Simulation summary

Crystal	System	Method	Remark	Interfacial H–O contact density (H in the film, O in the electrode) [per nm²]	Closest H(film)···O(electrode) contact [Å]	⟨d⟩ of H(film)–O(electrode) contacts [Å]	Interfacial O–Ru contact density (O in the film, Ru in the electrode) [per nm²]	Closest O(film)···Ru(electrode) contact [Å]	⟨d⟩ of O(film)–Ru(electrode) contacts [Å]
short-circuited RuO2(100)/Hf0.5Zr0.5O2(001)/RuO2(100) capacitor with a polar Pca2_1 film and O-terminated electrodes	8 cation planes thick, ordered alloy, rutile RuO2 strained to fit the film, abrupt single-domain model, polarization counted from cubic fluorite, with 1/2 H added for each outermost cation at its top interface, polarized toward the top interface, at the interface that the polarization points toward	r2SCAN+rVV10	not checked against measurements; an electrode reconstructed; the film reconstructed here	1.3	0.98	0.98	6.3	1.98	2.04